First-principles data

compound, space group, case, theory, remark, result
Zn4Rh2GeSi, P-6m2, "(11-20) surface, film thickness 10.2 Å", v2-sregTM, "doubtful: the cells may differ in a second way, such as a distortion that only some of them made, so their differences needn't come from the stated change", N(E) within ~0.2 eV of EF 0.334 states/eV per atom
AlCuRhTi, F-43m, "neutral Cu vacancy, 32-atom host supercell, chemical potentials taken from the elemental phases", HSE06, doubtful: it includes the strain energy of another functional's geometry, energy of formation 0.68 eV
RuCoAl2, P4/mmm, -, PET-OMat-S (machine-learned potential), -, V/N 12.7 Å^3/atom
U4ReOsAl6, P-3m1, "(10-10) surface, 13.6 Å film", PBEsol, -, N(E) within ~0.2 eV of EF 1.574 states/eV per atom; spin polarization P close to the Fermi level 11.90 %; max. atomic spin moment ms 0.969 Bohr magnetons
WFePt2, P4/mmm, -, PBEsol+DMFT, -, largest long-lived d-shell local moment in the paramagnetic state 2.607 Bohr magnetons; max. d-shell μ_inst 2.805 Bohr magnetons
SrPbAl2O6, Fm-3m, -, MACE-MPA-0 (machine-learned potential), -, heat of formation -2.39 eV per atom
NiMoTiHf, F-43m, "(110) surface, film thickness 6.6 Å", HISS, doubtful: it includes the strain energy of another functional's geometry, E_surf 2.48 J/m^2
Ba8Ca, I4/mmm, "(100) surface, 12.8 Å film", PBEsol, -, E_surf 0.44 J/m^2
Nb2SrBa3O9, P-3m1, "Re dopant on a Nb site, Re doping level: 25%", PBEsol, -, net magnetic moment of the simulation cell (spin only) 2 Bohr magnetons
Cu3Ti5, P4/mmm, "neutral Ti vacancy (site 3 of 3), Cu-rich limit, 32-atom supercell", LDA, doubtful: it includes the strain energy of another functional's geometry, energy of formation 3.13 eV
Pb3SSeTe, C2/m, "(100) surface, film thickness 13.0 Å", HISS, -, E_vac − E_CBM 3.59 eV
CuCNS, P63mc, "Zn substituting for Cu, 1 in 8", PBEsol, -, ΔE_sub 1.38 eV